At the DFT-PBEsol level, rhombohedral Pt4 Ru1 (R-3m) shows a formation energy from the elements of 0.00 eV atom⁻¹.
According to DFT-HSE06, trigonal Al5 Ga1 P5 Sb1 (P3m1) (remark: doubtful: it includes the strain energy of another functional's geometry) has a formation energy from the elements of -0.58 eV atom⁻¹.
According to SCAN+rVV10, SrCdO2 (Pnma) has a formation energy from the elements of -2.20 eV atom⁻¹.
At the DFT-HSE06 level, tetragonal Ti1 Zn1 Zr1 (P4/nmm) shows a formation energy from the elements of -0.16 eV atom⁻¹.